{"compound": "BaNiAuP", "space_group": "P4/nmm", "system": "(101) surface, 3.7 Å film", "method": "GAM", "remark": "doubtful: it includes the strain energy of another functional's geometry", "surface energy σ [J m-2]": 0.43}
{"compound": "Pd8Cu2In", "space_group": "C2/m", "system": "(100) surface, 13.2 Å film", "method": "r2SCAN+SOC", "remark": "doubtful: it includes the strain energy of another functional's geometry", "surface energy σ [J m-2]": 1.76}
{"compound": "Mo5Al3(001)", "space_group": "#140", "system": "t_film = 8.8 Å", "method": "r²SCAN", "surface energy σ [J m-2]": 2.42}
{"compound": "RhPt2Al3(110)", "space_group": "#123", "system": "t_film = 10.3 Å", "method": "PET-OMAD-S (machine-learned potential)", "surface energy σ [J m-2]": 1.47}